Calculated properties

Within SevenNet-l3i5 (machine-learned potential), KLaO6Zr2 (I-42m) (-2.4% isotropic strain within the (001) plane) is found to have a total energy per atom referenced to zero strain of 13.59 meV/atom and a mean in-plane stress σ∥ (positive = tensile) of -6.449 GPa.

Within CHGNet 0.3.0 (machine-learned potential), Co6Ge3Si3Ti (P3m1) (-3% isotropic strain within the (0001) plane) is found to have a total energy per atom referenced to zero strain of 15.74 meV/atom and a mean in-plane stress σ∥ (positive = tensile) of -6.962 GPa.

half-Heusler titanium cobalt antimonide (F-43m) (uniaxially strained by -2.4% along [110]) was studied in DFT-LDA, where its total energy per atom referenced to zero strain equals 6.050 meV/atom and its applied uniaxial stress (σ > 0 for tension) equals -4.857 GPa.

Within CHGNet 0.3.0 (machine-learned potential), indium pyrosilicate (C2/m) (+1% isotropic strain within the (001) plane) is found to have a total energy per atom referenced to zero strain of 1.209 meV/atom and a mean in-plane stress σ∥ (positive = tensile) of 1.579 GPa.

RuTe2 (Pa-3) (+3% biaxial strain in the (001) plane, other dimensions held) was studied in DFT (PBE), where its total energy per atom referenced to zero strain equals 33.61 meV/atom and its mean in-plane stress σ∥ (positive = tensile) equals 7.364 GPa.

Within SevenNet-l3i5 (machine-learned potential), L10 IrMn (+2.4% (110) biaxial strain, out-of-plane dimension fixed) is found to have a total energy per atom referenced to zero strain of 20.51 meV/atom and a mean in-plane stress σ∥ (positive = tensile) of 9.267 GPa.

SnGeSiN4 (Pm) (-3.6% biaxial strain in the (100) plane) was studied in DFT (PBEsol), where its total energy per atom referenced to zero strain equals 28.74 meV/atom and its mean in-plane stress σ∥ (positive = tensile) equals -10.05 GPa.

GeO7Sc2Si (Cm) (-0.8% isotropic strain within the (001) plane) was studied in r2SCAN+rVV10, where its total energy per atom referenced to zero strain equals 0.945 meV/atom and its mean in-plane stress σ∥ (positive = tensile) equals -1.591 GPa.

rock-salt germanium carbide (+1.5% isotropic strain within the (001) plane) was studied in PET-OMat-S (machine-learned potential), where its total energy per atom referenced to zero strain equals 4.618 meV/atom and its mean in-plane stress σ∥ (positive = tensile) equals 4.611 GPa.

elemental silicon (C2/m) (uniaxial ε_[100] = +3.6%, ε⊥ = 0) was studied in PET-MAD-S 1.6 (machine-learned potential), where its total energy per atom referenced to zero strain equals 11.69 meV/atom and its applied uniaxial stress (σ > 0 for tension) equals 4.810 GPa.

CdMgO3Zn (P-3m1) (+2% (11-20) biaxial strain, out-of-plane dimension fixed) was studied in DFT (PBEsol), where its total energy per atom referenced to zero strain equals 8.583 meV/atom and its mean in-plane stress σ∥ (positive = tensile) equals 6.782 GPa.

GaAlN2 (P4/mmm) (-2% uniaxial strain along [001]) was studied in DFT (PBE), where its total energy per atom referenced to zero strain equals 3.256 meV/atom and its applied uniaxial stress (σ > 0 for tension) equals -5.655 GPa.

Within PET-OMAD-S (machine-learned potential), NbMoN2 (P-3m1) (-3% uniaxial strain along [0001]) is found to have a total energy per atom referenced to zero strain of 17.93 meV/atom and an applied uniaxial stress (σ > 0 for tension) of -18.52 GPa.

Within PET-MAD-S 1.6 (machine-learned potential), ordered Zr0.25Ti0.75Si (Pm) (-1.2% isotropic strain within the (100) plane) is found to have a total energy per atom referenced to zero strain of 4.210 meV/atom and a mean in-plane stress σ∥ (positive = tensile) of -3.693 GPa.

CuPt-ordered GaAs0.5Sb0.5 (R3m) (uniaxially strained by -3% along [1-100]) was studied in MACE-MPA-0 (machine-learned potential), where its total energy per atom referenced to zero strain equals 5.213 meV/atom and its applied uniaxial stress (σ > 0 for tension) equals -2.056 GPa.

Within PET-MAD-S 1.6 (machine-learned potential), InAlTe2 (R-3m) (+1.2% uniaxial strain along [11-20]) is found to have a total energy per atom referenced to zero strain of 0.653 meV/atom and an applied uniaxial stress (σ > 0 for tension) of 0.625 GPa.